compound  symmetry  method  volume [Å³ per atom]
Zn₄SbP₃I₄  Cm  DFT (LDA)  26.9
CsKNaUCl6  F-43m  DFT-PBEsol  31.4